Simulation summary

| compound | symmetry | functional | magnetic moment [μ_B/atom] |
|---|---|---|---|
| MgZrO3 | R-3 | r2SCAN | 0.00 |